First-principles data

* 3C-SiC (space group F-43m, cubic), vanadium on the C site, charge +3, V relaxed off the site, like an interstitial beside a vacancy, no free-carrier scattering, 1e20 defects/cm³: HSE06 (partly with r2SCAN force constants) + T-matrix and Boltzmann transport (remark: the same calculation in r2SCAN missed its lab check on dopants that give free carriers; the defect's scattering is probably a little low) mean phonon-defect scattering rate τ⁻¹ at a frequency of 2 THz 0.84 ns⁻¹, mean phonon-defect scattering rate τ⁻¹ at a frequency of 3 THz 7.5 ns⁻¹, mean phonon-defect scattering rate τ⁻¹ at a frequency of 4 THz 140 ns⁻¹, mean phonon-defect scattering rate τ⁻¹ at a frequency of 6 THz 140 ns⁻¹, mean phonon-defect scattering rate τ⁻¹ at a frequency of 8 THz 250 ns⁻¹, mean phonon-defect scattering rate τ⁻¹ at a frequency of 12 THz 220 ns⁻¹
* beta-Ga<sub>2</sub>O<sub>3</sub> (space group C2/m, monoclinic), P<sub>O</sub>, threefold (two tetrahedral Ga neighbors) O site, charge -1, P relaxed off the site, no free-carrier scattering, 1e20 defects/cm³: r2SCAN + T-matrix and Boltzmann transport (remark: this method missed its lab check on dopants that give free carriers; the defect's scattering is probably a little low; the longest shear waves are probably too slow) mean phonon-defect scattering rate τ⁻¹ at a frequency of 1 THz 1.5 ns⁻¹
* GaAs, Ni<sub>Ga</sub>, charge -1, 2 unpaired electrons, no free-carrier scattering, 1e20 defects/cm³: r2SCAN + T-matrix and Boltzmann transport (remark: this method missed its lab check on dopants that give free carriers; the defect's scattering is probably a little low; leaves out scattering by the defect's spin or reorientation) mean phonon-defect scattering rate τ⁻¹ at a frequency of 0.5 THz 0.26 ns⁻¹, mean phonon-defect scattering rate τ⁻¹ at a frequency of 1 THz 11 ns⁻¹, mean phonon-defect scattering rate τ⁻¹ at a frequency of 1.5 THz 160 ns⁻¹, mean phonon-defect scattering rate τ⁻¹ at a frequency of 2 THz 44 ns⁻¹, mean phonon-defect scattering rate τ⁻¹ at a frequency of 3 THz 32 ns⁻¹, mean phonon-defect scattering rate τ⁻¹ at a frequency of 4 THz 7.3 ns⁻¹
* C (space group Fd-3m), N on C's site, neutral, 1 unpaired electron, 1e20 defects/cm³: r2SCAN + T-matrix and Boltzmann transport (remark: this method missed its lab check; leaves out scattering by the defect's spin or reorientation) mean phonon-defect scattering rate τ⁻¹ at a frequency of 4 THz 0.096 ns⁻¹, mean phonon-defect scattering rate τ⁻¹ at a frequency of 6 THz 0.54 ns⁻¹, mean phonon-defect scattering rate τ⁻¹ at a frequency of 8 THz 2.0 ns⁻¹, mean phonon-defect scattering rate τ⁻¹ at a frequency of 12 THz 18 ns⁻¹, mean phonon-defect scattering rate τ⁻¹ at a frequency of 16 THz 76 ns⁻¹, mean phonon-defect scattering rate τ⁻¹ at a frequency of 24 THz 63 ns⁻¹